Calculated properties

IrCo5Al6 in Cmmm by DFT-PBEsol → density of states N(E) averaged over approximately EF ± 0.4 eV 0.454 states/eV per atom, VRH shear modulus G 117.7 GPa, E_VRH 295.5 GPa, Voigt-Reuss-Hill Poisson ratio ν_VRH 0.256, polycrystalline longitudinal elastic wave velocity vl 6.824 km s⁻¹, transverse wave speed cT in a polycrystalline solid 3.909 km s⁻¹
In6N3PAs2 in P31m, (10-10) surface plane, film thickness 11.5 Å by DFT-r2SCAN → ionization energy 4.8 eV